Formula; Symmetry; Case; Functional; Remark; Result
Cd3Zn2Se5; Cm; -; Stillinger-Weber (force field); -; compression modulus 59 GPa
RbLaSiC4N8; I-4; neutral Si-on-C antisite, 30-atom cell, from the pure elements; LDA; doubtful: it includes the strain energy of another functional's geometry; ΔE_f 0.38 eV
Y2Cu2O5 (100) surface; C2/m; film 5.7 angstroms in thickness; LDA; -; D(E) averaged from about 0.2 eV below to about 0.2 eV above E_F 0.319 states/eV per atom
La4PdAg3 (110) surface; P4/mmm; film 5.3 angstroms in thickness; PBEsol; -; D(E) averaged from about 0.2 eV below to about 0.2 eV above E_F 1.354 states/eV per atom
V15Al; Pm-3m; -; TM; -; D(E) averaged from about 0.4 eV below to about 0.4 eV above E_F 1.451 states/eV per atom
Na2MgAlF7 weberite; -; point defect V_F× (next to 1 Al), 44-atom supercell; r2SCAN; -; "net spin magnetic moment per cell 1 μ_B; maximum spin magnetic moment on a single atom 0.046 μ_B"
RhSn2; I4/mcm; -; BEEF-vdW; doubtful: it includes the strain energy of another functional's geometry; formation enthalpy -0.35 eV/atom
MgLa4Cu (110) surface; P4/mmm; film 10.4 angstroms in thickness; HSE06; -; calculated bandgap energy 0.00 eV
ZrTiNb2N4; P3m1; -; PET-OMat-S (machine-learned potential); -; compression modulus 277 GPa
La2Au4Ag3; -; (001) film, approximately 7 Å thick, indexed in the unit cell of the ordered structure; vdW-DF3-opt1; -; vacuum work function 4.06 eV
Mg2ScPd3; P4/mmm; point defect V_Pd× (next to 8 Mg and 6 Pd), 48-site supercell, all Δμ = 0 relative to the elemental phases; MS-PBEl; doubtful: it includes the strain energy of another functional's geometry; ΔE_f 1.50 eV
Au3Cu; C2/m; point defect Hg_Au (site 2 of 3), 1-in-24 replacement; HISS; -; D(E) averaged from about 0.4 eV below to about 0.4 eV above E_F 0.236 states/eV per atom
CaZnIn; P31m; neutral In-on-Zn antisite, 27-atom cell, from the pure elements; LDA; doubtful: it includes the strain energy of another functional's geometry; ΔE_f -0.75 eV
Zr2TiN2; C2/m; point defect V_N× (next to 2 Ti and 4 Zr), 30-site supercell, all Δμ = 0 relative to the elemental phases; optPBE-vdW; doubtful: it includes the strain energy of another functional's geometry; ΔE_f 4.18 eV
ThNiPb; F-43m; (110) surface, 9.3 Å film; SevenNet-l3i5 (machine-learned potential); -; γ_surf 1.01 J/m^2
TaMoSi (010) surface; Ima2; film 9.0 angstroms in thickness; vdW-DF-cx; -; calculated bandgap energy 0.00 eV
RhPt3 (100) surface; I4/mmm; film 3.9 angstroms in thickness; HSE12s; doubtful: it includes the strain energy of another functional's geometry; γ_surf 2.18 J/m^2
Rb2H2SeO2Cl4; Cmc2_1; point defect Li_i×, 44-site supercell, all Δμ = 0 relative to the elemental phases; MACE-MPA-0+D3(BJ) (machine-learned potential); -; ΔE_f -2.62 eV
Cu2InSn; Pmmn; -; SevenNet-0 (machine-learned potential); -; average volume per atom 19.2 A^3/atom
Cr2MoCo5; Cmmm; -; HSE06; -; formation enthalpy 0.95 eV/atom
Mg2SnSiN4; P2_1; point defect V_Mg× (site 2 of 2), 32-site supercell, all Δμ = 0 relative to the elemental phases; revTPSS; doubtful: it includes the strain energy of another functional's geometry; ΔE_f 6.53 eV
CoNi2Al2 (0001) surface; R-3m; film 9.7 angstroms in thickness; EAM (force field); -; γ_surf 1.53 J/m^2
TaSnSSe3; Pm; sheet, 4 layers; LDA; -; D(E) averaged from about 0.2 eV below to about 0.2 eV above E_F 0.403 states/eV per atom
tetragonal GeP; I4mm; (110) surface, 7.5 Å film; PBEsol; -; D(E) averaged from about 0.2 eV below to about 0.2 eV above E_F 0.409 states/eV per atom
Ti2ZnAl3 (10-10) surface; P6_3/mmc; film 8.9 angstroms in thickness; HSE06; -; D(E) averaged from about 0.2 eV below to about 0.2 eV above E_F 0.600 states/eV per atom
SiGe (010) surface; Cm; H-passivated thin film, t = 5.9 Å; WC; -; ionization potential 4.59 eV
Hf3ZrRu4; Pmmm; neutral H interstitial, 32-atom cell; OFR2; -; D(E) averaged from about 0.4 eV below to about 0.4 eV above E_F 0.358 states/eV per atom
BaSn2O3 (110) surface; C2/c; film 15.0 angstroms in thickness; HISS+SOC; doubtful: it includes the strain energy of another functional's geometry; γ_surf 0.44 J/m^2
In3Ga3AlSb7; P1; point defect Al_i×, 28-site supercell, all Δμ = 0 relative to the elemental phases; HSE06; doubtful; ΔE_f 2.37 eV
Ti4CrCN4; C2/m; neutral Ti vacancy (next to 2 C and 4 N), 30-atom cell; HSEsol; not the ground state; "net spin magnetic moment per cell 6.543 μ_B; maximum spin magnetic moment on a single atom 2.499 μ_B"
VCo3Ga2 (110) surface; P4/mmm; film 3.8 angstroms in thickness; AM05; -; "D(E) averaged from about 0.2 eV below to about 0.2 eV above E_F 1.275 states/eV per atom; spin polarization P close to the Fermi level -31.78 %; maximum spin magnetic moment on a single atom 1.321 μ_B"
CrCoP; Pnma; point defect Te_P, 1-in-8 replacement; AM05; doubtful: it includes the strain energy of another functional's geometry; ΔE_sub 3.59 eV